Computed values

Compound, System, Functional, Remark, "EB(Hf 4f7/2) (adsorbate-free surface E_vac = 0, calibrated to one experimental line) [eV]"
"hydroxylated m-HfO2(-111) with 2.3 terminal OH, 2.3 bridging OH and 2.3 H2O per nm²", "surface Hf atom (bonded to 6 O, and to O of the adsorbate; 2.0 Å below the adsorbate-free surface's top heavy atom) beside adsorbed atomic O, coverage 0.76 per nm²", HSE06 ΔSCF on r²SCAN+rVV10 geometries, "its lab check passed, but had no case like this; its calibration, in a metal, may not carry over; less sure for a transition metal in a compound", 20.91